Simulation summary

Bi2SbY3 [P-3m1] / HSE06 / lowest zone-centre optic mode frequency (negative when imaginary) 70.07 cm^-1
Al2Ru [Fddd], under uniaxial strain of +1.5% in the [010] direction / LDA / lowest zone-centre optic mode frequency (negative when imaginary) 136.0 cm^-1